crystal & case & theory & remark & result \\
\hline
freestanding polar orthorhombic (Pmn2_1) HfO$_{2}$ (011) slab with 5 cation layers & indexed on a 3.4 × 5.1 × 3.8 Å cell, at +1.5% biaxial strain, bare & PBEsol on r2SCAN+rVV10 geometries & not checked against measurements; includes the effect of the field from its faces' net charge & slab excess energy over the equally strained bulk, divided by the combined area of both faces 1.249 J m-2; total energy referenced to the zero-strain bulk monoclinic phase (space group P21/c) 479.4 meV per cation \\
free-standing (001) slab of polar orthorhombic (Pca21) ZrO$_{2}$ with 4 cation layers & polar axis c, with 2 H2O taken up on each face per 27 Å² cell, faces named by its polarization as cut & r2SCAN+rVV10 & not checked against measurements; the film left that phase as it relaxed, and what it became depends on the search & slab energy in excess of the bulk crystal and free H$_{2}$O at 0 K, divided by the total area of both surfaces -0.154 J m-2; total energy referenced to the bulk monoclinic (P21/c) crystal and isolated H$_{2}$O molecules at T = 0 K -29.6 meV per cation \\
free-standing (011) slab of polar orthorhombic (Pca21) Hf$_{0.5}$Zr$_{0.5}$O$_{2}$ with 5 cation layers & polar axis c, Hf and Zr in alternate planes, bare & LDA on r2SCAN+rVV10 geometries & not checked against measurements; includes the effect of the field from its faces' net charge; it may have no barrier to the lower form; only metastable & surface excess energy per unit area relative to the parent crystal, averaged over both sides 1.896 J m-2; ΔE$_{tot}$ w.r.t. the bulk P21/c phase 930.2 meV per cation \\
a free-standing (0001) film of 5 cation layers cut from wurtzite (P63mc) ZnO & bare, faces named by its polarization as cut & HSE06 on r2SCAN+rVV10 geometries & not checked against measurements; the film left that phase as it relaxed, and what it became depends on the search & surface excess energy per unit area relative to the parent crystal, averaged over both sides 1.412 J m-2; E − E$_{bulk}$(wurtzite, P63mc) 318.6 meV per cation; difference in vacuum energy level, positively poled face minus negatively poled face -0.02 eV \\